DFT results

formula & space group & theory & result \\
\hline
TiSi3C4 & Cm & MACE-MPA-0 (machine-learned potential) & formation energy from the elements -0.1 eV atom⁻¹ \\
Si3C & P31m & GFN1-xTB (tight binding) & calculated electronic band gap 0.8 eV \\
Cs$_2$P$_2$SO$_5$ & Imm2 & DFT (PBEsol) & average electron effective mass 0.68 mₑ \\
HfInZn & P4/nmm & revTPSS & average DOS within approximately ±0.2 eV of the Fermi level 0.546 states/eV per atom \\